PW91 predicts that a two-dimensional crystal of SeTeZr (+1% biaxial strain in its plane) has a calculated band gap of 0.0 eV.
HSE06@PBE gives O₄Ru in C2/c, No. 15 (-0.8% uniaxial strain along [001]) a calculated band gap of 3.7 eV.